Simulation summary

LuTaS4 in P2/m by r²SCAN+D3(BJ) => E_f -1.63 eV atom⁻¹
Ta-Rh compound Ta3Rh in #223 by MS-B86bl (remark: doubtful: it includes the strain energy of another functional's geometry) => E_f -0.36 eV atom⁻¹